{"formula": "H-doped Σ5 (001) twist grain boundary of fcc Cu", "case": "interstitial, 3.13 solute atoms per nm²", "xc": "r2SCAN meta-GGA", "closest H-Cu approach [angstrom]": 1.70, "hydrogen solute charge by Bader partitioning [e]": -0.26, "dilation normal to the GB plane relative to the clean GB [angstrom]": 0.05}